1. (1 1 0)-oriented AlZn₂AgTe₄ surface (space group I4̄2m, no. 121), AgAlTe₂ termination above Te, from the bulk band edges: r²SCAN+rVV10 E_vac − E_CBM 3.7 eV